DFT results

According to transition-state theory on rev-vdW-DF2//r²SCAN+rVV10, HfCl4 adsorbed on a full inhibitor layer of butanoic acid (bound by nPrCOOH + OH* → C4H7O2* + H2O; 3.4 per nm²) on a-SiO2 (4.1 OH/nm²) (1.45 nm² surface unit cell, gas-phase pressure of 10 Pa) (remark: not checked against measurements; one patch of a glass that a learned potential made; the slab has a lower form; with estimated vibrations) has a base-10 logarithm of the equilibrium fractional coverage of the intact adsorbate at 250 °C, without reactions of -0.7.